Computed values

## Ta7Mo [I4/mmm], (100) surface, 11.5 Å film
TM results
calculated electronic band gap: 0.00 eV

## MnCo₄Ni₄(100) slab [#139], 3.7-Å-thick slab
HSE12 results
calculated electronic band gap: 0.00 eV

## Ca4GeS5 [I4]
HSE06 hybrid DFT results
calculated electronic band gap: 2.95 eV

## Nb₂Mo₃(0001) slab [#166], 9.2-Å-thick slab
HSEsol results
calculated electronic band gap: 0.00 eV

## V₂SnO₆ [#8]
HSE06 hybrid DFT results
calculated electronic band gap: 2.20 eV

## SrAg₂Zn(11-20) slab [#160], 6.8-Å-thick slab
DFT (PBEsol) results
calculated electronic band gap: 0.00 eV

## In₂SnSe(110) slab [#122], 9.0-Å-thick slab
GW (G₀W₀@PBEsol) results
calculated electronic band gap: 1.22 eV

## In₄AlP₄Sb [#44]
HSE06 hybrid DFT results
calculated electronic band gap: 0.99 eV